Simulation summary

1. Al₂La₃Pd₆ (Im3̄m, cubic): r2SCAN meta-GGA aluminum 3p occupation number per atom 2.0, Al 3p-band center vs. E_F (occupied states) -2.83 eV